According to r2SCAN, a (100) slab of aluminum antimonide (space group Cmcm, No. 63) (slab thickness = 8.2 Å) has a γ_surf of 0.47 J/m².
According to PW91, a (100) slab of Br1 Cu3 I2 (space group Imm2, No. 44) (slab thickness = 6.3 Å) (remark: doubtful: it includes the strain energy of another functional's geometry) has a γ_surf of -0.04 J/m².
At the PBE level, a (10-10) slab of ordered Sn0.5Ge0.5 (space group P6_3/mmc, No. 194) (slab thickness = 14.2 Å) (remark: doubtful) shows a γ_surf of 0.40 J/m².
According to PBE+D4, a (110) slab of copper(II) selenide (space group F-43m, No. 216) (slab thickness = 9.6 Å) has a γ_surf of 0.66 J/m².
At the PBE level, the (010) surface of V2HfTa2C5 (space group Immm) (8.8 Å film) (remark: doubtful: it includes the strain energy of another functional's geometry) shows a γ_surf of 1.38 J/m².
At the r2SCAN level, a (100) slab of Ge2 Ir1 Pt1 (space group Pmn2_1, No. 31) (slab thickness = 9.1 Å) (remark: doubtful: it includes the strain energy of another functional's geometry) shows a γ_surf of 1.73 J/m².
At the MACE-MPA-0 (machine-learned potential) level, a (110) slab of zinc-blende indium phosphide (slab thickness = 8.3 Å) shows a γ_surf of 0.56 J/m². Experiment gives it a surface energy of 0.86 J/m² (single crystal, (110) face, indentation bend fracture).
At the PET-OMAD-S (machine-learned potential) level, the (010) surface of KCdCl3 (space group Pnma) (4.1 Å film) shows a γ_surf of 0.13 J/m².